Simulation summary

PBEsol gives scandium aluminate (space group C2/m, monoclinic) (-1.6% biaxial strain in the (001) plane) a cell length a of 12.39 Å, a lattice parameter b of 3.066 Å, a cell length c of 5.898 Å, a crystal density of 3.630 g/cm3, a mean nearest-neighbour distance of 1.823 Å and a shortest Sc–neighbor distance in the first coordination shell of 2.027 Å. In the lab, unstrained ScAlO3 (perovskite, Pnma) shows a density of 4.28 g/cm³.
PBE+D3(BJ) gives gray selenium (Se) (-1% biaxial strain in the (0001) plane) a cell length a of 4.020 Å, a cell length c of 5.163 Å, a crystal density of 5.444 g/cm3, a mean nearest-neighbour distance of 2.450 Å, a shortest Se–neighbor distance in the first coordination shell of 2.450 Å and a largest Se–ligand distance in the first coordination shell of 2.450 Å. When unstrained Se (gray, P3121) is measured, a = 4.36, c = 4.95 Å (298 K). When unstrained Se (grey, P3121) is measured, the density is 4.81 g/cm³.
r2SCAN gives LiCa3VO6 (space group R-3c) a net magnetic moment μ of 0.00 Bohr magnetons per atom.
MACE-MPA-0 (machine-learned potential) gives Fe₃Rh (space group Fm-3m, cubic) (on the lattice of Fe3Al) a min. optical phonon freq. at Γ (imag. as negative) of 210.4 cm⁻¹.